Calculated properties

DFT (r2SCAN) predicts that Sr3MnN3 [P63/m] (-0.5% biaxial strain in the (0001) plane) has a net magnetization of 0.2 μ_B/atom.
hybrid DFT (HSE06) gives Cd3Pb5O8 [Cm] (on the lattice of Sr3Pb5O8) a calculated band gap of 2.3 eV.
DFT (r2SCAN) gives Hf6SiAs2 [P3, No. 143] a density ρ of 12.20 g/cm^3, an average nearest-neighbor distance ⟨d_NN⟩ of 2.728 Å, a length of lattice vector a of 7.194 Å, a unit cell dimension c of 7.589 Å and a mean distance between the silicon site and the 9 closest atoms of 2.766 Å.
DFT (LDA) predicts that Sc3InGa2N6 [Amm2, No. 38] (remark: doubtful: it includes the strain energy of another functional's geometry) has a heat of formation of -1.2 eV per atom.